a-InGaZnO4 (cooling rate 270 K/ps), O atom (bonded to 3 In and 1 Zn; to 4 In and 1 Zn without the defect; 3.42 Å from the defect) at interstitial H (charge -1; as a hydroxyl; nearest metals Zn at 2.4 Å, Zn at 2.5 Å, In at 2.7 Å, In at 2.8 Å and Ga at 3.2 Å) | r²SCAN (remark: such values missed their lab check; a learned potential made the glass; metals trap two of the electrons, and in HSE06 such forms are almost never as stable as charge +1) | quadrupole coupling C_Q of ¹⁷O 4.28 MHz | field-gradient asymmetry η 0.09